Calculated properties

In4GaSb5 (space group R-3m), at 1 GPa by PET-OMat-S (machine-learned potential) => volume per atom 27.4 Å^3/atom
NiCoSi (space group P4/nmm), on the lattice of RuCoSi by vdW-DF-C09 => calculated band gap 0.00 eV
SnGeO4 (space group Cmmm) by mBEEF => volume per atom 10.7 Å^3/atom
WCo8 (space group I4/mmm) by r2SCAN => volume per atom 11.3 Å^3/atom
Ru2IrO6 (space group P-3m1) by PBEsol => C33 448.4 GPa, C44 147.2 GPa, Poisson's ratio (Hill) 0.371, aggregate compressional wave velocity VP 6.707 km/s, transverse elastic wave velocity in the polycrystal 3.034 km/s, Debye temperature from elastic constants 484.1 K
Cu2Au2Sn (space group P3m1) by PBEsol => ΔEf -0.06 eV atom⁻¹
MgScAu4Zn2 (space group R-3m), R-3m order with 100% unlike pairs by PBEsol => density of states within about 0.4 eV of the Fermi energy 0.355 states/eV per atom
NbMoRu2Co4 (space group Cmmm) by SevenNet-0 (machine-learned potential) => ΔEf -0.05 eV atom⁻¹